{"compound": "interstitial H near the interface of amorphous La2O3 on amorphous SiO2", "system": "3.5 Å into the amorphous SiO2 from interface 2, bonded to 1 O at charge +1, bonded to 1 Si at charge -1", "method": "DFT (r2SCAN)", "remark": "one site in one model; shallow levels aren't counted; includes a wider rearrangement of the stack; its depth differs with its charge", "stable charge state at the VBM of amorphous La₂O₃ [e]": 1, "equilibrium defect charge in the n-type limit, EF = EC of amorphous La₂O₃ [e]": -1}